DFT results

HfPt (#129) by DFT (PBEsol) => density of states within about 0.2 eV of the Fermi level 0.851 states/eV per atom, mean Fermi velocity 3.707 10⁵ m/s